{"formula": "LaBiO3 (lanthanum bismuth oxide)", "sg": "C2/c, no. 15", "xc": "r2SCAN", "formation energy [eV atom⁻¹]": -2.4}